DFT results

Calculations on a (100) slab of orthorhombic ZrSbSe (Immm, #71) (5.6 Å film) with HSE06 (remark: doubtful) yield an average DOS within approximately ±0.2 eV of the Fermi level of 0.354 states/eV per atom.
With r²SCAN, we obtain for the neutral V_Fe defect (site 2 of 4) in cubic Fe₁₅Mn (Pm3̄m, #221) (32-atom cell) an average DOS within approximately ±0.4 eV of the Fermi level of 0.758 states/eV per atom, a spin polarisation in the vicinity of the Fermi level of -58.41 %, a total magnetization of the cell of 84.09 μB and a largest on-site spin moment of 3.390 μB.
Calculations on rhombohedral Pt₄Ca₄SiGe₃ (R3, #146) with rev-vdW-DF2 yield a theoretical energy gap of 0.00 eV.
Calculations on a (112̄0) slab of trigonal CrTl₂F₆ (P3̄m1, #164) (8.7 Å film) with HISS yield a theoretical energy gap of 2.80 eV.
With HSE06, we obtain for a (100) slab of beta-Cu₄Ti (6.7 Å film) a work function φ of 4.12 eV.
With PBEsol, we obtain for the Ru_Rh defect in trigonal Sn₂AuRh (P3̄m1, #164) (1 in 9) an average DOS within approximately ±0.4 eV of the Fermi level of 0.468 states/eV per atom.
Calculations on P substituting for Te (site 4 of 4) in Sn4AsTe7 (P-3m1) (1 in 21) with HSE06 yield an average DOS within approximately ±0.4 eV of the Fermi level of 0.389 states/eV per atom.
Calculations on Sc2CF2 (P-3m1) with LDA yield a theoretical largest Eg near the Fermi energy of 0.839 eV and a theoretical energy gap between occupied and unoccupied states of 0.839 eV.
With HISS, we obtain for the Pd_Cu defect (site 3 of 4) in monoclinic Cu₈Y₃Mg (Cm, #8) (1 in 24) an average DOS within approximately ±0.4 eV of the Fermi level of 0.451 states/eV per atom.
With r2SCAN+SOC, we obtain for a (100) slab of monoclinic SnGaAu₃ (P2₁/m, #11) (10.9 Å film) a work function φ of 4.62 eV.
Calculations on a (100) slab of tetragonal AgRaLiAs₂ (I4̄m2, #119) (6.9 Å film) with PET-MAD-S 1.6 (machine-learned potential) yield a γ_surf of 0.71 J/m2.
With rev-vdW-DF2, we obtain for the Bi_S defect (site 2 of 3) in monoclinic Nb₂PdS₆ (C2/m, #12) (1 in 18) an average DOS within approximately ±0.4 eV of the Fermi level of 0.278 states/eV per atom.